We ran vdW-DF2 on HfF4 adsorbed on Ru(0001)-(2×2)-O with 0.25 ML O in hcp hollows (adsorbed without dissociation, 0.99/nm²) and found that its min. d(Hf–O), adsorbate Hf to surface O is 2.28 Å.
We ran r2SCAN+rVV10 on HfF4 adsorbed on amorphous SiO2 with 2.1 OSiMe3 and 2.1 OH per nm² (coverage 0.69 per nm², intact) (remark: distant slab atoms move, so it may depend on the cell's size; one small patch, and a learned potential made the glass; the surface is metastable, as it has a lower form) and found that its min. d(Hf–O), adsorbate Hf to surface O is 2.32 Å and its largest-magnitude change in Hf-F bond length on adsorption (signed) is 0.079 Å.
When Hf(NEtMe)4 adsorbed on Si(100)-(2×1), with one OH and one H on each dimer, and every OH on the same side of the row (adsorbed without dissociation, 0.42/nm²) is calculated with r2SCAN+rVV10 (remark: at best metastable, as a reacted form is lower in r2SCAN+rVV10), the min. d(Hf–O), adsorbate Hf to surface O is 2.55 Å, the min. d(Hf–H), adsorbate Hf to surface H is 2.35 Å, the shortest donor-H-to-acceptor distance in O-H···N hydrogen bonds from the surface is 1.65 Å, the largest-magnitude change in Hf-N bond length on adsorption (signed) is 0.077 Å and the largest-magnitude change in C-N bond length on adsorption (signed) is 0.016 Å.
When HfI4 on hydroxylated α-Al2O3(0001) with 15.3 bridging OH per nm² (adsorbed without dissociation, 0.73/nm²) is calculated with r2SCAN+rVV10, the min. d(Hf–O), adsorbate Hf to surface O is 2.21 Å, the shortest donor-H-to-acceptor distance in O-H···I hydrogen bonds from the surface is 2.42 Å and the largest-magnitude change in Hf-I bond length on adsorption (signed) is 0.301 Å.